Calculated properties

According to DFT-r2SCAN, hexagonal GaInPd2Ti2 (P-6m2) has a computed band gap of 0.0 eV.
At the MVS level, rhombohedral BiInK2Br6 (R3) shows a computed band gap of 2.3 eV.